{"compound": "WTi₂IrO₈", "space_group": "#35", "system": "F replacing O (site 2 of 4), 12.5% F", "method": "hybrid DFT (HSE06)", "remark": "doubtful: this method may have relaxed the cell to another structure than the given one", "density of states within about 0.4 eV of the Fermi level [states/eV per atom]": 0.067}
{"compound": "Pd₂₀Te₇", "space_group": "#148", "system": "Bi replacing Pd (site 3 of 4), 1 in 20", "method": "r²SCAN+SOC", "density of states within about 0.4 eV of the Fermi level [states/eV per atom]": 0.454}
{"compound": "Hf5Sn4", "space_group": "P63/mcm", "system": "Sb substituting for Sn (8-fold site), 1 in 16", "method": "DFT (r2SCAN)", "density of states within about 0.4 eV of the Fermi level [states/eV per atom]": 0.456}
{"compound": "Fe4Co3", "space_group": "I4/mmm", "system": "neutral Fe-on-Co antisite (site 2 of 2), 35-atom cell", "method": "DFT (r2SCAN)", "density of states within about 0.4 eV of the Fermi level [states/eV per atom]": 0.375, "spin polarisation near the Fermi level [%]": -30.47, "net spin moment of the cell [μB]": 85.79, "largest spin moment on one atom [μB]": 3.080}
{"compound": "Sc8ZrN6", "space_group": "R-3", "system": "neutral Zr-on-Sc antisite (3-fold site), 30-atom cell", "method": "HSE12s", "density of states within about 0.4 eV of the Fermi level [states/eV per atom]": 0.316}
{"compound": "β-ZrSi", "method": "hybrid DFT (HSE06)", "density of states within about 0.4 eV of the Fermi level [states/eV per atom]": 0.261}
{"compound": "NiZnAs", "space_group": "#216", "system": "In replacing Zn, 1 in 8", "method": "DFT (r2SCAN)", "density of states within about 0.4 eV of the Fermi level [states/eV per atom]": 0.396}
{"compound": "Ba3Pt3Ga", "space_group": "P-1", "system": "La substituting for Ba (next to 2 Ga and 6 Pt), 1 in 12", "method": "hybrid DFT (HSE06)", "density of states within about 0.4 eV of the Fermi level [states/eV per atom]": 0.391}